## Sr2B2O5 (001)/YCrO3 (100) heterostructure
r2SCAN+rVV10 with HSE06 band edges results
band offset VBM(Sr2B2O5) − VBM(YCrO3): -0.75 eV
band offset CBM(Sr2B2O5) − CBM(YCrO3): 0.98 eV